We ran r²SCAN on Fe₂Ru₉Cu (space group P4/mmm, tetragonal) (-1.5% biaxial strain in the (001) plane) (remark: doubtful) and found that its total magnetic moment per atom is 0.04 μB/atom.
We ran r²SCAN on NaCrHfTe₄ (space group Cm, monoclinic) and found that its total magnetic moment per atom is 0.43 μB/atom.
When NaAc2FeS6 (space group Fm-3m) is calculated with r2SCAN+rVV10, the total magnetic moment per atom is 0.30 μB/atom.
We ran r²SCAN on Co₂NiIn₂ (space group R3m, rhombohedral) and found that its total magnetic moment per atom is 0.73 μB/atom.
When LiFeC₂O₆ (space group R-3, rhombohedral) is calculated with HSEsol (remark: not the ground state), the total magnetic moment per atom is 0.50 μB/atom.
When FeMg6Ge2 (space group P-62m) is calculated with r2SCAN+SOC, the total magnetic moment per atom is 0.21 μB/atom.
We ran r²SCAN on NiF₃ (space group Pm-3m, cubic) (remark: doubtful) and found that its total magnetic moment per atom is 0.25 μB/atom.
When CrGeAl₂ (space group I4/mmm, tetragonal) (+1.8% shear strain between [100] and [001]) is calculated with MS-B86bl, the total magnetic moment per atom is 0.00 μB/atom.